DFT results

CdUO4 [Cmmm] was studied in DFT-r2SCAN, where its hole polaron mass equals 12 m_e.

CdCu₂SSe₃Si [Cm] was studied in DFT-r2SCAN, where its hole polaron mass equals 0.94 m_e.

CdCu₂S₂Se₂Si [C2] was studied in DFT-r2SCAN, where its hole polaron mass equals 1.0 m_e.

Li₂NiO₂ [Immm] was studied in r2SCAN+U, where its hole polaron mass equals 8.0 m_e.

Cd₂O₅U [C2/c] was studied in DFT-r2SCAN, where its hole polaron mass equals 10 m_e.

Within r2SCAN+rVV10 and r2SCAN, cadmium(II) selenide [P4₂/mnm] is found to have a hole polaron mass of 1.5 m_e.

Within r2SCAN+rVV10 and r2SCAN, BaCa2S3 [P-3m1] is found to have a hole polaron mass of 1.1 m_e.

Er2OS2 [P21/c] was studied in DFT-r2SCAN, where its hole polaron mass equals 1.6 m_e.

SiO2 [P21/c] was studied in DFT-r2SCAN, where its hole polaron mass equals 14 m_e.

Hf₂NiRuSb₂ [I4̄2d] was studied in DFT-r2SCAN, where its hole polaron mass equals 0.60 m_e.

Within DFT-r2SCAN, CaC2 [I4/mmm] is found to have a hole polaron mass of 11 m_e.

Within r2SCAN+rVV10 and r2SCAN, ordered Sr₀.₅Ca₀.₅S [R3̄m] is found to have a hole polaron mass of 1.4 m_e.